Within DFT (r2SCAN), Li2AgP2O7 (C2/c) is found to have a mean Bader charge (Li) of 0.91 e, a mean Bader charge (Ag) of 1.09 e, a mean Bader charge (P) of 3.87 e and a mean Bader charge (O) of -1.52 e.

YMg2Au4Ga (R-3m) was studied in DFT (r2SCAN), where its mean Bader basin volume (Y) equals 15.4 Å³, its mean Bader basin volume (Mg) equals 6.0 Å³, its mean Bader basin volume (Au) equals 27.8 Å³ and its mean Bader basin volume (Ga) equals 14.3 Å³.

WMoSn (I4/mmm) was studied in DFT (r2SCAN), where its states at the Fermi level equals 0.26 per eV per atom.

TlMgIn2Br5 (Cmc21) was studied in r2SCAN+rVV10, where its formation energy equals -1.0 eV/atom.